Simulation summary

r²SCAN gives TiIn [#51] a room-temperature resistivity of 37.4 μΩ-cm.
PBEsol on HSE06 bands + SOC gives NaInSe2 [#164] a 300 K electron mobility averaged over x, y and z of 391.8 cm2/V·s, a 300 K electron mobility parallel to the basal plane of 422.2 cm2/V·s, a μe,∥c (300 K) of 331.0 cm2/V·s, an isotropically averaged hole mobility (T = 300 K) of 14.32 cm2/V·s, a 300 K ab-plane hole mobility μh of 20.09 cm2/V·s and a hole mobility along the c axis at 300 K of 2.795 cm2/V·s.